Simulation summary

MgSc4Al5 [P4/mmm], (101) surface, 12.5 Å film; GGA-PBEsol; work function Φ: 3.64 eV
MgIr2In [Fm-3m], (110) surface, 11.1 Å film; r²SCAN-L; work function Φ: 4.53 eV